Calculated properties

DFT (LDA) run on Zr6AlAs2, (10-10) film, ~13 Å thick, indexed on the ordered crystal's axes, outermost Zr replaced by Hf finished: near-Fermi-level density of states (DOS, window half-width ≈ 0.2 eV) = 0.956 states/eV per atom
r2SCAN+SOC run on LaAg3Al in No. 107, (100) face, t_film = 8.6 Å (remark: doubtful) finished: near-Fermi-level density of states (DOS, window half-width ≈ 0.2 eV) = 0.551 states/eV per atom
DFT-PBEsol run on InAlSe2 in I4/mcm, (100) surface, 4.1 Å film (remark: doubtful) finished: near-Fermi-level density of states (DOS, window half-width ≈ 0.2 eV) = 0.170 states/eV per atom
DFT (r2SCAN) run on Hf5Te4 in No. 87, (110) face, t_film = 7.5 Å finished: near-Fermi-level density of states (DOS, window half-width ≈ 0.2 eV) = 0.300 states/eV per atom
DFT (r2SCAN) run on Y3Ge2Si2 in No. 12, (001) face, t_film = 6.7 Å finished: near-Fermi-level density of states (DOS, window half-width ≈ 0.2 eV) = 0.560 states/eV per atom
DFT-PBEsol run on Zr3CoNi2Al3 in No. 189 finished: near-Fermi-level density of states (DOS, window half-width ≈ 0.2 eV) = 0.711 states/eV per atom, G_Hill = 53.52 GPa, VRH Young's modulus = 143.5 GPa, c11 = 224.7 GPa, c12 = 89.28 GPa, c13 = 139.4 GPa
MS-PBEl run on HfPdZn2 in No. 216, (110) face, t_film = 6.7 Å finished: near-Fermi-level density of states (DOS, window half-width ≈ 0.2 eV) = 0.643 states/eV per atom
DFT-PBEsol run on IrCo in No. 164, (10-11) face, t_film = 4.4 Å finished: near-Fermi-level density of states (DOS, window half-width ≈ 0.2 eV) = 1.590 states/eV per atom, degree of spin polarisation around EF = -33.53 %, highest spin moment of any atom = 1.862 μ_B
DFT-PBEsol run on Cu3Sn, (0001) film, ca. 8 Å thick, outermost tin exchanged for antimony finished: near-Fermi-level density of states (DOS, window half-width ≈ 0.2 eV) = 0.377 states/eV per atom
r2SCAN+SOC run on ScTi4Ir5 in No. 123, (110) face, t_film = 8.3 Å (remark: doubtful) finished: near-Fermi-level density of states (DOS, window half-width ≈ 0.2 eV) = 0.646 states/eV per atom
DFT-PBEsol run on ScRhCuSi2 in No. 119, (100) face, t_film = 3.8 Å finished: near-Fermi-level density of states (DOS, window half-width ≈ 0.2 eV) = 0.651 states/eV per atom
DFT (r2SCAN) run on HfCu4Zn4 in No. 139, (100) face, t_film = 4.2 Å (remark: doubtful) finished: near-Fermi-level density of states (DOS, window half-width ≈ 0.2 eV) = 0.403 states/eV per atom